First-principles data

Q: What does r2SCAN give for F on O's site in amorphous In-Ga-Zn oxide (In:Ga:Zn = 1:2:1) (charge -1, as a fluoride ion, with two electrons trapped near it, with F bonded to Zn at 2.06 Å, Zn at 2.18 Å, In at 2.37 Å) (remark: a learned potential made the glass; the ion has left its site, so it's more like an interstitial near a neutral vacancy)?
A: The maximum harmonic wavenumber ν̃_max of the defect atoms, host held fixed is 318 cm^-1 and the Bader charge q_Bader of that F is -0.81 e.

Q: What does r2SCAN give for chlorine incorporated in place of oxygen in an amorphous oxide of In, Ga and Zn in the atomic ratio 1:1:2 (charge +1, as a chloride ion, with Cl bonded to Zn at 2.34 Å, In at 2.55 Å, Zn at 2.57 Å) (remark: a learned potential made the glass)?
A: The maximum harmonic wavenumber ν̃_max of the defect atoms, host held fixed is 250 cm^-1 and the Bader charge q_Bader of that Cl is -0.64 e.